a mean-field microkinetic model on optB88-vdW//rev-vdW-DF2 (worse than guessing on published processes) run on Cu(acac)2/purge/NH3/purge/H2/purge recipe for thermal ALD of Cu on Cu(111), doses: 10 Pa for 2 s then 100 Pa for 10 s then 100 Pa for 10 s, with 5 s purges, acac: acetylacetonate (remark: this model missed its lab check; the precursor already loosens a ligand as it lands; the model has no sink for the precursor's carbon, so any that stays limits growth; no growth of Cu; that may be false, as this functional puts deposition too far uphill) finished: net growth per cycle (GPC) of Cu at 100 °C = 0.063 atoms/nm², net growth per cycle (GPC) of Cu at 200 °C = 0.059 atoms/nm²